Simulation summary

compound & symmetry & theory & result \\
\hline
N1 Sc3 Zn3 & Fd$\bar{3}$m, No. 227 & r²SCAN & interband ε2 (3 eV) 9.5; interband ε2 (5 eV) 12 \\
Hg4TeSeS2 & I-42m & HSE06 & calculated band gap 0.00 eV \\
Cl6 Ga1 Li1 Th1 & P$\bar{3}$1c, No. 163 & r2SCAN+rVV10 & electron density of states mass 31 m_e; effective density of conduction states at 300 K 4.2e+21 per cm³; distance to the next conduction band 0.00 eV; hole mass 0.98 m_e; hole density of states mass 0.93 m_e; effective density of valence states at 300 K 2.3e+19 per cm³ \\
Mg2 Sc1 Zn3 & P$\bar{3}$m1, No. 164 & r²SCAN & permittivity at 633 nm (ε1) -8.3; permittivity at 633 nm (ε2) 18 \\
Cs2PbBi & Pbcm & r2SCAN+rVV10 & volume 45.0 Å³ per atom \\
C$_{13}$H$_{14}$N$_4$O$_3$S & P$\bar{1}$, No. 2 & r2SCAN+rVV10 & electron density of states mass 5.5 m_e; effective density of conduction states at 300 K 3.2e+20 per cm³; distance to the next conduction band 0.00 eV; hole mass 20 m_e; hole density of states mass 12 m_e; effective density of valence states at 300 K 1.1e+21 per cm³ \\
sulfur & P2$_1$2$_1$2$_1$, No. 19 & r2SCAN+rVV10 & electron mass (along b) 0.66 m_e; electron mass (along c) 0.74 m_e; electron mass (along a) 2.3 m_e \\
Ca1 La4 Se5 & I4/m, No. 87 & r2SCAN+rVV10 & elastic constant (C11) 153 GPa; elastic constant (C12) 39.7 GPa; elastic constant (C13) 18.9 GPa; elastic constant (C33) 179 GPa; elastic constant (C44) 20.6 GPa; elastic constant (C66) 40.2 GPa \\